formula, space group, theory, result
Y₂ZrCo, "Pnma, #62", DFT (r2SCAN), number of electrons in occupied 4d states per Y atom 2.1; Y 4d-band center vs. EF (occupied states) -1.46 eV; number of electrons in occupied 4d states per Zr atom 3.0; Zr 4d-band center vs. EF (occupied states) -1.57 eV; number of electrons in occupied 3d states per Co atom 7.9; Co 3d-band center vs. EF (occupied states) -1.79 eV
aluminium sulfide, "Cc, #9", DFT (r2SCAN), average atomic basin volume of aluminum from Bader analysis 5.2 Å^3; average atomic basin volume of sulfur from Bader analysis 33.0 Å^3
Sr₂Ni₂Zn, "C2/c, #15", DFT (r2SCAN), zz component of the Sr electric-field-gradient tensor in its principal axis system 5.59 ×10²¹ V/m²; (Vxx − Vyy)/Vzz at the Sr site 0.73; absolute value of the nuclear quadrupole coupling constant of strontium 41.2 MHz; highest nuclear quadrupole resonance frequency of strontium 6.56 MHz; zz component of the Ni electric-field-gradient tensor in its principal axis system 2.26 ×10²¹ V/m²; (Vxx − Vyy)/Vzz at the Ni site 0.60
HgTcO4F, C2/m, r2SCAN+rVV10, E above hull 48 meV/atom; atomization energy per atom 4.11 eV per atom; calculated density 5.17 g/cm³; formation energy with SOC -1.297 eV per atom
FeMoSbO6, P42nm, r2SCAN+U, density-of-states mass of conduction electrons 15 m0; electron effective density of states (Nc) at 300 K 1.5e+21 per cm³; CB1–CB2 separation within the CBM spin channel 0.00 eV; effective mass (holes) 22 m0; hole density-of-states effective mass 22 m0; effective valence band density of states (300 K) 2.5e+21 per cm³
Ba6RhBi2, P21/c, r2SCAN+rVV10, number of electrons in occupied 5p states per Ba atom 6.0; Ba 5p-band center vs. EF (occupied states) -14.43 eV; number of electrons in occupied 4d states per Rh atom 9.1; Rh 4d-band center vs. EF (occupied states) -2.16 eV; number of electrons in occupied 6s states per Bi atom 1.9; Bi 6s-band center vs. EF (occupied states) -10.44 eV
LaCuAsF, "P4/nmm, #129", DFT (r2SCAN), interband imaginary permittivity ε″ at 0.5 eV 7.0; interband imaginary permittivity ε″ at 0.75 eV 4.5; interband imaginary permittivity ε″ at 1 eV 3.2; interband imaginary permittivity ε″ at 1.25 eV 2.5; interband imaginary permittivity ε″ at 1.5 eV 2.1; interband imaginary permittivity ε″ at 2 eV 9.8
TiW₂Ir₉, "P4/mmm, #123", DFT (r2SCAN), ρλ along the worst axis 15.4 ×10⁻¹⁶ Ω m²
ZrTiSn, "Pnma, #62", DFT (r2SCAN), absolute value of the spin moment μS at the Ti site (SOC included) 0.87 μB; net spin moment μS from a spin-orbit calculation 1.09 μB per formula unit
Zr2RhPt3Si4, P-4m2, DFT (r2SCAN), electronic DOS at the Fermi energy 0.23 per eV per atom
YAgZn, "P6₃/mmc, #194", DFT (r2SCAN), interband imaginary permittivity ε″ at 3 eV 5.0; interband imaginary permittivity ε″ at 5 eV 5.4
Cs2UI5Cl, I4mm, r2SCAN+U, E above hull 5 meV/atom; calculated density 4.59 g/cm³